Simulation summary

According to r2SCAN+rVV10, amorphous Si72C28 (2.424 g/cc) (remark: a learned potential made the glass) has a Young's modulus (Y) of 154 GPa, an average bond distance of 2.129 angstrom, a formation energy per atom of 0.257 eV per atom and a pressure (p) of -4.9 GPa.

According to r2SCAN+rVV10, amorphous Si11B39C25N25 (2.916 g/cc) (remark: a learned potential made the glass) has a Young's modulus (Y) of 355 GPa, an average bond distance of 1.626 angstrom, a formation energy per atom of -0.277 eV per atom and a pressure (p) of 8.1 GPa.

According to r2SCAN+rVV10, amorphous C65B25N10 (2.802 g/cc) (remark: a learned potential made the glass) has a Young's modulus (Y) of 445 GPa, a mean coordination number (MCN) of 3.55, an average bond distance of 1.531 angstrom, a formation energy per atom of 0.292 eV per atom and a pressure (p) of 9.2 GPa.

At the r2SCAN+rVV10 level, amorphous C90B5N5 (3.268 g/cc) (remark: a learned potential made the glass) shows a Young's modulus (Y) of 830 GPa, a mean coordination number (MCN) of 3.86, an average bond distance of 1.538 angstrom, a formation energy per atom of 0.520 eV per atom and a pressure (p) of 8.4 GPa.